Computed values

| Formula | System | Theory | Clamped-ion piezoelectric constant e33 [C/m²] | Internal-strain part of the piezoelectric constant e33 [C/m²] | Clamped-ion elastic constant C33 [GPa] |
|---|---|---|---|---|---|
| wz-Ga$_{0.75}$Sc$_{0.25}$N containing compensating V$_{cation}$ (2.08% of cation sites) and V_N (2.08% of N sites) | stress-free, one quasi-random Ga35Sc12N47 cell, single domain | r²SCAN+rVV10 | -0.82 | 2.22 | 369 |
| wurtzite Al$_{0.67}$Sc$_{0.33}$N co-doped with Zn on 8.33% of cation sites and O on 8.33% of anion sites | stress-free, one quasi-random Al28Sc16Zn4N44O4 cell, single domain | r²SCAN+rVV10 | -0.45 | 3.41 | 346 |